Calculated properties

Calculations on gaseous Hf(OSi(OH)(OSiH3)2)(CH3O)2Cp with ωB97X-D3(BJ) yield an electric dipole moment of 2.31 D.
With RPBE//r²SCAN+rVV10, we obtain for a rearranged form of bare β-Ga2O3(010), after replacing 0.7 O per nm² by 2 Cl each (1.37 nm² cell) (remark: a rebuilt layer, which a real surface needn't reach) a surface-modification-induced change in vacuum level relative to the electrostatic potential at the slab center of -0.71 eV.
With r²SCAN+rVV10, we obtain for the reaction Cu* + 2 CH3COOH(g) → Cu(CH3COO)2(g) + H2(g) at the added Cu atom (originally bonded to 3 Cu) on adatom-bearing Cu(111) (1.37 nm² cell) (remark: not checked against measurements) a ΔE_overall per atom removed of 0.56 eV.
With transition-state theory on optB88-vdW//r²SCAN+rVV10, we obtain for the reaction O-H* + Hf(NEtMe)4 → O-Hf(NEtMe)3* + HNEtMe (with further changes of bonds; Hf(NEtMe)4 = tetrakis(ethylmethylamido)hafnium) on OH-terminated amorphous SiO2 (4.1 OH nm⁻²) (1.45 nm² cell, gas at 10 Pa) (remark: not checked against measurements; an upper limit; one patch of a glass that a learned potential made; other bonds change too; the slab has a lower form) a −k_B d ln k_des/d(1/T) of the gaseous product at 250 °C of 1.32 eV and a base-10 logarithm of the product desorption rate constant in s⁻¹ at 250 °C of 5.4.
Calculations on the gas-phase ion-pair formation e⁻ + SeMe(SiH3) → Se(SiH3)⁻ + CH3⁺ + e⁻ with PBE0-D3(BJ)//ωB97X-D3(BJ) (remark: not checked against measurements) yield a 0 K thermochemical limit for the reaction of 10.01 eV.
With ωB97M-V//ωB97X-D3(BJ), we obtain for dissociative attachment of a free electron to an isolated PH molecule producing P and H⁻ (remark: not checked against measurements) a 0 K thermochemical limit for the reaction of 2.34 eV.
With r2SCAN, we obtain for an In atom (bonded to 5 O; to 6 O without the defect; 2.50 Å from the defect) at an O vacancy holding one H (charge +1; as H on metal; the missing O was bonded to 4 In; nearest metals In at 2.2 Å, In at 2.3 Å, In at 2.5 Å, In at 2.7 Å and Zn at 2.9 Å) in amorphous In-Zn oxide (In:Zn = 5:1) (remark: such values missed their lab check, which had only other elements; a learned potential made the glass; the sign means little, as η is near 1) a ¹¹⁵In quadrupolar coupling constant C_Q of -235 MHz and an electric field gradient asymmetry parameter of 0.95.
Calculations on the etch step (*Si)2GeCl2 + HCl(g) → (*Si)GeCl3 + *SiH (HCl breaking the Ge-Si back bond; once the site has reacted with 1 Cl2) on 2×1-reconstructed Si0.5Ge0.5(100) surface, one Cl per dimer atom (at a site where one Ge atom starts bonded to Cl at 2.14, Cl at 2.24, Si at 2.37, Si at 2.46 Å, 1.22 nm² cell) with HSE06-D3(BJ)//r²SCAN+rVV10 with a CCSD(T) cluster correction (remark: r2SCAN+rVV10 missed its lab check on barriers; includes the strain of a crowded layer; one random arrangement of the alloy) yield an intrinsic barrier from the adsorbed state of 1.80 eV, a ΔE_TS (relative to the separated reactants) of 1.62 eV, a backward reaction barrier of 2.41 eV and a highest overall barrier between any state and a later state on the energy profile of 1.80 eV.